DFT results

1. clean Mo(110), surface Mo atom (bonded to 10 Mo, and to N of the adsorbate; 0.2 Å above the adsorbate-free surface's top heavy atom; one of 2 alike) beside intact adsorbed Ti(NMe2)4, coverage = 0.89/nm2: r²SCAN ΔSCF on r²SCAN+rVV10 geometries (remark: its lab check passed, but had no case like this) core-level Mo 3d5/2 binding energy (from the Fermi level, calibrated to one measured line) 227.85 eV, core-level Mo 3d5/2 binding-energy shift (relative to the substrate's own line) -0.05 eV, initial-state part of the Mo 3d5/2 shift (relative to the substrate's own line) 0.05 eV, final-state (screening) part of the Mo 3d5/2 shift (relative to the substrate's own line) -0.10 eV
2. r-TiO₂ (rutile phase), (110) film strained 25% of the way to the lattice of IrO2, space group Cmm2, the ideal rutile cell's axes a ≤ b, single domain at 0 K and fixed strain: PBEsol (remark: the same calculation in r2SCAN+rVV10 missed its lab check; functionals disagree on whether it's polar; the cell is polar, so this may be a frozen ferroelectric's response; undoped rutile TiO2 comes out much too soft) lowest principal static permittivity 213, middle principal static permittivity 250, highest principal static permittivity 263
3. β-silicon nitride (P6₃/m, No. 176), oxygen–oxygen complex (Oᵢ–O_N), 0 charge state, spin-1/2, at the N site with 3 Si neighbors at an average distance of 1.73 Å, near-Cs symmetry: PBEsol on HSE06 geometries net spin on all the N atoms 0.44 electrons, net spin on all the O atoms 0.55 electrons, net spin on all the Si atoms 0.00 electrons
4. elementary step CH₃CH(CH₃)OH* → CH₃CH(CH₃)O* + H* on CO-covered Rh(111) with 9.9 preadsorbed CO per nm², surface cell area 1.01 nm²: harmonic transition-state theory on RPBE//rev-vdW-DF2 (remark: may be too fast, as any rise to the separated fragments isn't counted; the reactant is unbound in this method, so this means little) log10 of the forward rate constant in s⁻¹ (200 °C) -3.9, log10 of the forward rate constant in s⁻¹ (300 °C) -1.0, log10 of the forward rate constant in s⁻¹ (400 °C) 1.0
5. exit-channel complex of the gas-phase SnCl₂ + AlH₃ → SnHCl + AlH₂Cl ligand exchange, total electron spin 0: ωB97X-D3(BJ) Al-Cl distance (bond that the reaction forms) 2.10 Å, Al-Cl Mayer bond order (bond that the reaction forms) 1.16
6. amorphous-phase InGaZnO₄, O atom (bonded to 1 In, 1 Ga and 1 Zn; 3.12 Å from the defect) at interstitial H (charge -1; as a hydroxyl; nearest metals Zn at 2.4 Å, Zn at 2.5 Å, Ga at 2.5 Å, Ga at 2.5 Å and In at 2.8 Å): r2SCAN (remark: not checked against measurements; a learned potential made the glass; metals trap two of the electrons, and in HSE06 such forms are almost never as stable as charge +1; without the cell's charged background, about 0.2 eV higher per unit of positive charge; with the core hole its sign may differ) initial-state O 1s binding-energy shift (relative to its element's mean in the defect-free film) -0.60 eV, initial-state O 1s binding-energy shift (relative to the same atom without the defect) -0.10 eV
7. bare Cu(111) vs. hydroxylated monoclinic ZrO₂(1̄11) (4.5 bridging OH nm⁻²), initial uptake of (cyclopentadienyl)trimethoxohafnium with no inhibitor, under 10 Pa of precursor: transition-state theory on rev-vdW-DF2//r²SCAN+rVV10 (no better than guessing on published processes) (remark: this method missed its lab check on sticking probabilities; first steps on ideal surfaces, not a film's selectivity; the limits are for a further step that takes 1 s or no time; this approach missed its lab check on selectivity; uptake on ZrO2 may be too high) lower limit of log10 of the uptake rate on Cu(111) over that on ZrO2 (150 °C) -7.9, lower limit of log10 of the uptake rate on Cu(111) over that on ZrO2 (250 °C) -10.0, lower limit of log10 of the uptake rate on Cu(111) over that on ZrO2 (350 °C) -11.3, upper limit of log10 of the uptake rate on Cu(111) over that on ZrO2 (150 °C) -6.7, upper limit of log10 of the uptake rate on Cu(111) over that on ZrO2 (250 °C) -7.0, upper limit of log10 of the uptake rate on Cu(111) over that on ZrO2 (350 °C) -7.1
8. amorphous HfO₂ with 6.7 OH/nm², reaction C3H9Si* + H2O → C3H10OSi + H* at a full inhibitor layer of (dimethylamino)trimethylsilane (bound by SiMe3(NMe2) + H* → SiC3H9* + C2H7N; 2.5 per nm²), supercell area 1.19 nm², p_gas = 10 Pa: transition-state theory on ωB97M-V//r²SCAN+rVV10 (remark: r2SCAN+rVV10 missed its lab check on layers' densities and losses; a higher saddle may lie on the way; one patch of a glass that a learned potential made; with estimated vibrations) log10 of the rate constant of the reaction from the adsorbed state in s⁻¹ (250 °C) -5.9
9. BaSnO₃ perovskite, epitaxial (001) film, -1% in-plane biaxial strain, P4/mmm symmetry, axes a_pc ≤ b_pc: r²SCAN+rVV10 (remark: this method missed its lab check; functionals give different space groups; r2SCAN+rVV10 missed a lab check of how strain shifts anatase's soft mode) soft-mode frequency along a 140 cm-1, soft-mode frequency along b 140 cm-1, soft-mode frequency along c 139 cm-1, soft-mode share of the ionic permittivity along a 0.30, soft-mode share of the ionic permittivity along b 0.30, soft-mode share of the ionic permittivity along c 0.29
10. In-Ga-Zn oxide (amorphous, 2:2:1 metal atomic ratio), Ga atom (bonded to 4 O at 1.79 to 1.88 Å), defect-free quenched configuration #3: r²SCAN with semicore states (remark: such values missed their lab check; a learned potential made the glass) quadrupole coupling C_Q of ⁷¹Ga -26.6 MHz
11. W(110) with 0.9×10¹⁴ cm⁻² Cl adsorbed on the terrace, etch step *WCl + *Cl → WCl2(g) (the W is an adatom, and takes Cl from the terrace), 1.13 nm² surface cell: r²SCAN+rVV10 (remark: not checked against measurements; the open-shell product is less sure) reaction energy (to the separated products) 6.97 eV, desorption energy of the gaseous product 6.95 eV
12. C DB backed by three Si atoms near the 4H-SiC(112̄0)/SiO₂ interface, d = 0.9 Å into 4H-SiC from interface 1: HSE06 (remark: one site in one model; this method failed its lab check) transition level above valence band of 4H-SiC (0/-1) 1.88 eV
13. aqueous Si–N bond cleavage in Si(NHSiH₃)₂(NH₂)-NHSiH₃ (Si3N4 cluster model) by H2O with the assistance of H₃PO₄, 3 added explicit waters, c(etchant) = 1 mol/L, along the associative path: PBE0-D3(BJ)/SMD//B3LYP-D4 (remark: this method missed its lab check) Gibbs energy of the product complex relative to the separated reactants (25 °C) -42.2 kJ/mol
14. otherwise H-covered 4H-SiC(000-1) with bilayer steps, reaction SiH4(g) → SiH3* + H* (dissociative adsorption) at two neighbouring atoms of a step's edge (bare Si and bare Si), 2.62 nm² cell: r²SCAN+rVV10 (remark: this method missed its lab check on barriers; a barrierless path may exist; a spin crossing wasn't calculated; a structure isn't fully relaxed; its electronic state is in doubt) activation barrier (from the adsorbed state) 0.04 eV, transition-state energy (relative to the separated reactants) -0.21 eV, overall barrier (largest rise from any state to a later one) 0.04 eV
15. clean Ru(0001), reaction Ta(NtBu)(NMe2)3 → Ta(NtBu)(NMe2)2* + NMe2* (Ta(NtBu)(NMe2)3 = (tert-butylimido)tris(dimethylamido)tantalum) at a full inhibitor layer of aniline (bound by aniline → C6H6N* + ½ H2; 1.9 per nm²), 1.57 nm² supercell: r²SCAN+rVV10 (remark: not checked against measurements) reaction energy (from the separated reactants to the adsorbed products) -0.95 eV
16. diamond cubic Si (Fd-3m), Sn on Si's site next to a vacancy of Si, net spin 1 μB at charge +1 and 2 μB at charge 0: HISS (remark: it has rearranged away from the named sites; the spin is unsure; this method missed its lab check) transition level above valence band (+1/0) 0.28 eV, transition level below conduction band (+1/0) 1.13 eV
17. gas-phase dissociation SnMe3(NMe2) → SnMe2(NMe2) + CH3: B2GP-PLYP-D3(BJ)//ωB97X-D3(BJ) (remark: not checked against measurements) bond dissociation energy at 0 K 2.74 eV
18. wurtzite AlN doped with 16.7% Yb on the cation sites, unstressed, disorder represented by a single Al₄₀Yb₈N₄₈ quasirandom cell: r2SCAN (remark: the same calculation in HSE06 missed its lab check; 4f levels left out) theoretical band gap (counting any defect levels) 4.12 eV
19. wurtzite-structure GaN, (0001) layer biaxially strained by +1%: r2SCAN (remark: not checked against measurements) longitudinal sound speed along c at open circuit 8.01 km/s
20. zirconium (P6₃/mmc, No. 194), interstitial hydrogen (Hᵢ), energetically preferred site when zero-point energy is neglected, H in 4-fold Zr coordination: r2SCAN shortest H-Zr distance 2.01 Å, distance of H from the nearest ideal Zr site 1.97 Å
21. Ru3Sn7 (Im-3m), r2SCAN structure: r²SCAN+SOC mean Fermi velocity 3.88 ×10⁵ m/s
22. wet-etch step in which HCl in water breaks the Ge-O bond of Ge(OH)₂F-OSiH₃ (cluster model of the oxide formed on SiGe), reactants plus 3 explicit H2O, preformed etchant complex conc. 1 M, associative mechanism: ωB97M-V/C-PCM//B3LYP-D4 (remark: this method missed its lab check) Gibbs energy barrier at 25 °C (largest rise from the reactants or any minimum reached first) 24.7 kJ/mol, log10 of the Eyring rate per bond in s⁻¹ (25 °C, 1 mol/L of preassociated etchant) 8.5
23. gaseous BCl3(AsH3), name: (arsine)trichloroboron: ωB97M-V//ωB97X-D3(BJ) (remark: not checked against measurements; DFT may falsely share the charge between the ion's pieces) adiabatic ionization energy (the cation is in loosely held pieces) 9.10 eV
24. gas-phase ion-pair formation e⁻ + HMe-amd → Me-amd⁺ (rearranged) + H⁻ + e⁻, parent molecule: N,N'-dimethylacetamidine: ωB97M-V//ωB97X-D3(BJ) (remark: not checked against measurements) thermochemical threshold energy at 0 K 11.45 eV